## Sr6Zn5 (Immm)
r2SCAN results
elastic tensor component C44: 12.9 GPa
elastic tensor component C55: 17.1 GPa
elastic tensor component C66: 15.2 GPa

## double perovskite Ba2HoO6Sb
r2SCAN results
elastic tensor component C11: 292 GPa
elastic tensor component C12: 75.9 GPa
elastic tensor component C44: 79.9 GPa

## MoO3 (Cmcm)
r2SCAN results
elastic tensor component C44: 59.5 GPa
elastic tensor component C55: 58.4 GPa
elastic tensor component C66: 33.9 GPa

## C4HBr2NO2 (P21/c)
r2SCAN+rVV10 results
elastic tensor component C11: 24.7 GPa
elastic tensor component C12: 11.6 GPa
elastic tensor component C13: 14.1 GPa
elastic tensor component C22: 53.1 GPa
elastic tensor component C23: 8.7 GPa
elastic tensor component C33: 17.4 GPa

## ScRhGa2 intermetallic (#63)
r2SCAN results
elastic tensor component C44: 57.9 GPa
elastic tensor component C55: 72.4 GPa
elastic tensor component C66: 4.3 GPa

## Ba2Sr2P2O (I4/mmm)
r2SCAN+rVV10 results
elastic tensor component C11: 112 GPa
elastic tensor component C12: 24.8 GPa
elastic tensor component C13: 24.3 GPa
elastic tensor component C33: 97.3 GPa
elastic tensor component C44: 23.3 GPa
elastic tensor component C66: 37.5 GPa

## lithium calcium gallium nitride LiCaGaN2 (#14)
r2SCAN results
elastic tensor component C44: 95.9 GPa
elastic tensor component C55: 98.5 GPa
elastic tensor component C66: 101 GPa
elastic tensor component C15: 8.6 GPa
elastic tensor component C25: 14.8 GPa
elastic tensor component C35: -8.2 GPa

## cobalt iridium telluride CoIrTe4 (#10)
r2SCAN+rVV10 results
elastic tensor component C46: 10.7 GPa

## Ag3F (P21/m)
r2SCAN results
elastic tensor component C44: 25.2 GPa
elastic tensor component C55: 22.3 GPa
elastic tensor component C66: 12.2 GPa
elastic tensor component C15: -9.9 GPa
elastic tensor component C25: -12.8 GPa
elastic tensor component C35: -8.8 GPa

## CrPSe4 (#2)
r2SCAN+rVV10 results
elastic tensor component C45: 1.1 GPa
elastic tensor component C46: 0.0 GPa
elastic tensor component C56: -5.0 GPa

## Ti5Pd intermetallic (#123)
r2SCAN results
elastic tensor component C11: 184 GPa
elastic tensor component C12: 87.9 GPa
elastic tensor component C13: 109 GPa
elastic tensor component C33: 113 GPa
elastic tensor component C44: 65.9 GPa
elastic tensor component C66: 28.1 GPa

## Y2PtGa3 intermetallic (#8)
r2SCAN results
elastic tensor component C46: 9.8 GPa

## KBrO3 (R3m)
r2SCAN results
elastic tensor component C11: 49.4 GPa
elastic tensor component C12: 14.7 GPa
elastic tensor component C13: 15.6 GPa
elastic tensor component C33: 23.8 GPa
elastic tensor component C44: 17.9 GPa
elastic tensor component C14: 0.2 GPa

## C4H8Cl2NpO3 (#15)
r2SCAN+rVV10 results
elastic tensor component C44: 6.4 GPa
elastic tensor component C55: 10.0 GPa
elastic tensor component C66: 4.5 GPa
elastic tensor component C15: -2.1 GPa
elastic tensor component C25: -3.3 GPa
elastic tensor component C35: -7.0 GPa

## calcium manganese tungsten oxide Ca3Mn2W2O12 (#1)
r2SCAN+U results
elastic tensor component C24: -2.9 GPa
elastic tensor component C25: 1.6 GPa
elastic tensor component C26: -29.7 GPa
elastic tensor component C34: -2.8 GPa
elastic tensor component C35: -3.6 GPa
elastic tensor component C36: 1.2 GPa

## Fe2Pd8Sn intermetallic (#12)
r2SCAN results
elastic tensor component C11: 252 GPa
elastic tensor component C12: 149 GPa
elastic tensor component C13: 117 GPa
elastic tensor component C22: 212 GPa
elastic tensor component C23: 143 GPa
elastic tensor component C33: 251 GPa